Compound, Case, Theory, Remark, Charge-state transition level (1+/0) referenced to the VBM [eV], "d(E_T − E_V)/dp, +1/0 level [meV/GPa]", Pressure coefficient of the depth of the (+1/0) charge transition level below the conduction band edge [meV/GPa]
GaN, "In-vacancy pair (In_Ga–V_N), lowest-energy configuration for each charge state", DD-r2SCAN, not checked against measurements, 3.26, -2, 40